MgZnO2 (space group P4/mmm) (-1.5% biaxial strain in the (001) plane) was studied in LDA+U, where its lowest ω$_{opt}$(Γ) (< 0 if imaginary) equals 197.7 1/cm.
Within PBEsol, SnGeSe4 (space group P-421m) is found to have a lowest ω$_{opt}$(Γ) (< 0 if imaginary) of -74.88 1/cm.